DFT-r2SCAN run on PtY2Lu (Pnma) (remark: the magnetic order is undecided) finished: magnetization M = 0.11 μB/atom
DFT-HSE06 run on CaF2 (calcium difluoride) (Fm-3m) finished: calculated band gap Eg = 9.53 eV; vs measured: band gap 11.6 eV